Calculated properties

r2SCAN gives the (001) surface of Ta6WMo5 (Immm) (20.3 Å film) a workfunction of 4.66 eV. r2SCAN predicts that the (100) surface of Ta5W (Cmmm) (13.8 Å film) has a density of electronic states g(E) within roughly 0.2 eV on either side of the Fermi level of 1.186 states/eV per atom. LDA gives the (100) surface of Mg2ZnN2 (I4/mmm) (6.3 Å film) a workfunction of 3.60 eV. WC gives PtFeO2 (R-3m) a magnetic moment of 0.88 μB per atom. r2SCAN+D3(BJ)-ATM predicts that Ca2VO4 (Pbam) has an E_form of -3.09 eV/atom. HSE06 gives Nb4Ag3 (P6/mmm) a density of electronic states g(E) within roughly 0.4 eV on either side of the Fermi level of 0.762 states/eV per atom. optB88-vdW predicts that Pt substituting for Pd in PdBiSe (P213) (1 in 8) (remark: doubtful: it includes the strain energy of another functional's geometry) has a substitution energy E_sub of 0.09 eV. r2SCAN predicts that the (110) surface of Hf2MnRh (Fm-3m) (6.7 Å film) has a density of electronic states g(E) within roughly 0.2 eV on either side of the Fermi level of 0.751 states/eV per atom, a spin polarisation near the Fermi level of -24.50 % and a maximum local spin moment of 3.347 Bohr magnetons. HSE06 predicts that the (100) surface of Ti4Co (I4/m) (3.5 Å film) has a workfunction of 3.62 eV. r2SCAN+D3(BJ) gives SrNbIr (P4/nmm) a density of electronic states g(E) within roughly 0.2 eV on either side of the Fermi level of 0.760 states/eV per atom. SG4 predicts that Pt2PdF9 (P321) (remark: doubtful: a missing or small moment may come from starting with too little spin, or none) has a density of electronic states g(E) within roughly 0.4 eV on either side of the Fermi level of 0.452 states/eV per atom. GAM predicts that neutral Ti on the Nb site in TiNbZn4 (F-43m) (24-atom cell) has a density of electronic states g(E) within roughly 0.4 eV on either side of the Fermi level of 1.011 states/eV per atom.